| formula | space group | method | G [GPa] | elastic modulus [GPa] |
|---|---|---|---|---|
| HgAuSrNaAs2 | No. 156 | r²SCAN+rVV10 | 30 | 75 |
| Cd4CuO5 | No. 14 | r²SCAN+U | 51 | 137 |
| Sr3Ge2O7 | I4/mmm | DFT (r2SCAN) | 96 | 237 |
| hexagonal Co3N | - | DFT (r2SCAN) | 96 | 248 |